Calculated properties

Compound; Space group; System; Theory; Remark; Result
BaLa₂O₂; I4/mmm; under biaxial strain of +3% in the (110) plane; DFT-PBEsol; -; "density of states within about 0.2 eV of the Fermi energy 1.052 states/eV per atom; elastic strain energy 9.730 meV/atom; average in-plane normal stress (+ tensile, − compressive) 1.642 GPa"
LuMn2Sn2; I4/mmm; -; PBEsol+DMFT; not the ground state; "long-time d-shell moment in the paramagnet (maximum over sites) 3.494 μ_B; maximum instantaneous local moment of a d shell 3.644 μ_B"